Calculations on gaseous MoO2F⁺ (singlet, cation of: fluorodioxomolybdenum) with ωB97X-D3(BJ) yield a net Hirshfeld charge on the Mo atom of 1.46 e, a charge on each oxygen atom by Hirshfeld partitioning of -0.16 e and a net Hirshfeld charge on the F atom of -0.14 e.

With ωB97X-D3(BJ), we obtain for gaseous MoOCl3⁺ (singlet, cation of: trichlorooxomolybdenum) a net Hirshfeld charge on the Mo atom of 0.94 e, a net Hirshfeld charge on the O atom of -0.15 e and a charge on each chlorine atom by Hirshfeld partitioning of 0.07 e.

With ωB97X-D3(BJ), we obtain for gaseous Mo(allyl)2 (name: bis(allyl)molybdenum) (remark: a ground state's spin is unsure) a net Hirshfeld charge on the Mo atom of 0.45 e, a Hirshfeld charge on each allyl ligand of -0.22 e, a Hirshfeld spin population on the Mo atom of 1.88 and a Hirshfeld spin population on each allyl ligand of 0.06.

With ωB97X-D3(BJ), we obtain for gaseous MoCpMe(CO)3⁻ (doublet, rearranged, anion of: tricarbonyl(cyclopentadienyl)(methyl)molybdenum) a net Hirshfeld charge on the Mo atom of 0.34 e and a Hirshfeld spin population on the Mo atom of 0.59.

Calculations on gaseous MoH2F (name: fluorodihydridomolybdenum) with ωB97X-D3(BJ) yield a net Hirshfeld charge on the Mo atom of 0.57 e, a charge on each hydrogen atom by Hirshfeld partitioning of -0.15 e, a net Hirshfeld charge on the F atom of -0.28 e, a Hirshfeld spin population on the Mo atom of 2.88, a Hirshfeld spin on each H of 0.02 and a Hirshfeld spin population on the F atom of 0.09.

With ωB97X-D3(BJ), we obtain for gaseous Mo(PhEt)(CO)⁺ (doublet, cation of: carbonyl(ethylbenzene)molybdenum) a net Hirshfeld charge on the Mo atom of 0.54 e, a Hirshfeld charge on the ethylbenzene ligand of 0.46 e, a q_Hirshfeld(CO) of 0.00 e, a Hirshfeld spin population on the Mo atom of 0.83, a Hirshfeld spin population on the ethylbenzene ligand of 0.16 and a Hirshfeld ρs(CO ligand) of 0.01.

With ωB97X-D3(BJ), we obtain for gaseous MoSF3⁻ (triplet, anion of: trifluorosulfidomolybdenum) a net Hirshfeld charge on the Mo atom of 0.59 e, a net Hirshfeld charge on the S atom of -0.54 e, a Hirshfeld q_min(F) of -0.36 e, a highest q_Hirshfeld among the F atoms of -0.35 e, a Hirshfeld spin population on the Mo atom of 1.65 and a Hirshfeld spin population on the S atom of 0.10.

Calculations on gaseous MoF (name: molybdenum monofluoride) with ωB97X-D3(BJ) yield a net Hirshfeld charge on the Mo atom of 0.33 e, a net Hirshfeld charge on the F atom of -0.33 e, a Hirshfeld spin population on the Mo atom of 4.88 and a Hirshfeld spin population on the F atom of 0.12.